Simulation summary

With HISS, we obtain for the orthorhombic FeNi<sub>2</sub>(001) surface in Cmcm (film thickness 3.5 Å) (remark: doubtful: it includes the strain energy of another functional's geometry) a surface energy per unit area of 1.58 J/m^2. Calculations on the tetragonal FeRh<sub>2</sub>Sn(100) surface in I4/mmm (film thickness 6.1 Å) with HSE06 (remark: doubtful: it includes the strain energy of another functional's geometry) yield a surface energy per unit area of 1.81 J/m^2. Calculations on the monoclinic Pd<sub>5</sub>Au(100) surface in C2/m (film thickness 4.5 Å) with AM05 (remark: doubtful: it includes the strain energy of another functional's geometry) yield a surface energy per unit area of 1.66 J/m^2. Calculations on the (11-20) surface of YScCu2O4 in P-3m1 (8.4 Å film) with optPBE-vdW (remark: doubtful: it includes the strain energy of another functional's geometry) yield a surface energy per unit area of 1.08 J/m^2. With PET-OMAD-S (machine-learned potential), we obtain for the trigonal ordered Pb<sub>2</sub>CdSe<sub>2.5</sub>Te<sub>0.5</sub>(10-10) surface in P-3m1 (film thickness 11.0 Å) a surface energy per unit area of 0.42 J/m^2. With PBEsol, we obtain for the (11-20) surface of Au2SbTe in R-3m (8.1 Å film) a surface energy per unit area of 0.63 J/m^2. With optB88-vdW, we obtain for the trigonal Ta<sub>2</sub>NbC<sub>3</sub>(10-10) surface in P-3m1 (film thickness 5.4 Å) (remark: doubtful: it includes the strain energy of another functional's geometry) a surface energy per unit area of 3.55 J/m^2. With r²SCAN, we obtain for the orthorhombic K<sub>2</sub>Ag<sub>2</sub>GeS<sub>4</sub>(001) surface in Fddd (film thickness 10.4 Å) a surface energy per unit area of 0.23 J/m^2. Calculations on the (101) surface of Ba8Mg in I4/mmm (9.0 Å film) with HSE06 (remark: doubtful: it includes the strain energy of another functional's geometry) yield a surface energy per unit area of 0.33 J/m^2. Calculations on the tetragonal PdIn<sub>2</sub>(100) surface in I4/mcm (film thickness 13.1 Å) with r2SCAN+D3(BJ) yield a surface energy per unit area of 1.15 J/m^2. With r2SCAN+SOC, we obtain for the trigonal RbMgIrCl<sub>6</sub>(11-20) surface in P312 (film thickness 12.5 Å) (remark: doubtful: it includes the strain energy of another functional's geometry) a surface energy per unit area of 0.40 J/m^2. Calculations on the tetragonal ScTa<sub>4</sub>Fe<sub>5</sub>(110) surface in P4/mmm (film thickness 8.6 Å) with PET-OMat-S (machine-learned potential) yield a surface energy per unit area of 2.18 J/m^2. With PBEsol, we obtain for the (11-20) surface of Co3NiCu2 in P-6m2 (7.4 Å film) a surface energy per unit area of 2.57 J/m^2. With PBEsol, we obtain for the tetragonal SrYSe<sub>2</sub>F(100) surface in P4/nmm (film thickness 6.1 Å) a surface energy per unit area of 0.84 J/m^2. With r²SCAN, we obtain for the orthorhombic SrPtIn(010) surface in Pnma (film thickness 9.1 Å) a surface energy per unit area of 0.85 J/m^2. Calculations on the trigonal Pt<sub>2</sub>Pd<sub>7</sub>(11-20) surface in P-31m (film thickness 4.8 Å) with HSE06 (remark: doubtful: it includes the strain energy of another functional's geometry) yield a surface energy per unit area of 1.61 J/m^2. With r²SCAN, we obtain for the rhombohedral CsYbS<sub>2</sub>(11-20) surface in R-3m (film thickness 4.0 Å) a surface energy per unit area of 0.38 J/m^2. Calculations on the (11-20) surface of SrMg2Zn2In2 in R-3m (6.9 Å film) with r²SCAN yield a surface energy per unit area of 0.73 J/m^2. Calculations on the perovskite CaPbO<sub>3</sub>(100) surface (film thickness 11.8 Å) with HSE06 yield a surface energy per unit area of 1.01 J/m^2. With HSE06, we obtain for the monoclinic Pd<sub>8</sub>AgGa<sub>2</sub>(110) surface in C2/m (film thickness 7.6 Å) (remark: doubtful: it includes the strain energy of another functional's geometry) a surface energy per unit area of 1.40 J/m^2. Calculations on the (0001) surface of ZrZn3 in P63/mmc (6.5 Å film) with PBEsol yield a surface energy per unit area of 1.66 J/m^2. Calculations on the hexagonal HfMoN<sub>2</sub>(11-20) surface in P-6m2 (film thickness 4.4 Å) with r²SCAN yield a surface energy per unit area of 2.51 J/m^2. With PBEsol, we obtain for the rhombohedral ordered Sr<sub>0.375</sub>Ca<sub>0.625</sub>(11-20) surface in R-3m (film thickness 6.0 Å) a surface energy per unit area of 0.53 J/m^2. Calculations on the monoclinic CuGaOS(001) surface in P2<sub>1</sub>/c (film thickness 8.8 Å) with HSE06 yield a surface energy per unit area of 0.62 J/m^2.